Within rev-vdW-DF2//r2SCAN+rVV10, (ethylcyclopentadienyl)(pyrrolyl)ruthenium adsorbed on clean Co(0001) surface (surface cell area 0.84 nm²) (remark: this method missed its lab check on desorption; crowded by its periodic images; the adsorbed molecule has a nearly broken bond) is found to have a molecular adsorption energy (negative if bound) of -2.74 eV.
Within DFT-PBEsol, an anatase TiO2 supercell of 8 formula units containing 1 substitutional Mg (Ti site) and 1 interstitial Mg (energetically preferred among sampled configurations, mechanically free) (remark: the same calculation in r2SCAN+rVV10 missed its lab check; these methods wrongly put other TiO2 phases below rutile) is found to have an energy relative to the rutile phase of -42.1 meV per formula unit.
The etch step (*Si)SiF3 + HF(g) → *SiH + SiF4(g) (HF breaking the last Si-Si back bond; once the site has reacted with 2 HF) on Si(110), with one H on each top Si atom (1.25 nm² cell) was studied in r2SCAN+rVV10 (remark: its k-points omit Γ, so the gap may be too wide), where its highest occupied level of the slab (before the step, relative to vacuum) equals -5.54 eV and its lowest unoccupied level of the slab (before the step, relative to vacuum) equals -3.48 eV.
Within vdW-DF2, Sn(NMe2)4 adsorbed on Ru(0001), with a full layer of H in fcc hollows (coverage 0.99 per nm², reacted: split into SnC6H18N3 (on Ru) and C2H7N (with H from the surface, unbound), 1 Sn-N bond opened) (remark: not checked against measurements; other products may be lower) is found to have a reactive adsorption energy from the gas (negative if exothermic) of -1.95 eV.